{"compound": "Si(111), with one H on each top Si atom", "system": "etch step (*Si)GeH2F + HF(g) + H2O(g) → *SiH + GeH2F2(g) + H2O(g) (HF breaking the last Ge-Si back bond, with H2O as the proton's relay), 1.15 nm² cell", "method": "HSE06-D3(BJ)//r2SCAN+rVV10 with a CCSD(T) cluster correction", "remark": "r2SCAN+rVV10 missed its lab check on barriers", "energy barrier from the adsorbed reactants to the transition state [eV]": 2.39, "barrier height relative to the separated reactants [eV]": 1.57, "E_a,rev (from adsorbed products) [eV]": 2.13}
{"compound": "OH-functionalized amorphous SiO2 at 4.1 OH/nm²", "system": "etch step (*O)2SiF2 + PF5(g) → (*O)SiF3 + *OPF4 (PF5 breaking the Si-O back bond; once the site has reacted with 1 HF), at the Si that starts bonded to F at 1.57, F at 1.58, O at 1.59 and O at 1.61 Å, whose 1.59 Å bond breaks, 1.45 nm² cell", "method": "HSE06-D3(BJ)//r2SCAN+rVV10 with a ωB97M-V cluster correction", "remark": "r2SCAN+rVV10 missed its lab check on barriers; one patch of a glass that a learned potential made; one site of one small amorphous model; the surface is metastable, as it has a lower form", "energy barrier from the adsorbed reactants to the transition state [eV]": 1.31, "barrier height relative to the separated reactants [eV]": 0.79, "E_a,rev [eV]": 1.38, "overall barrier height (largest energy of any state relative to any preceding state) [eV]": 1.31}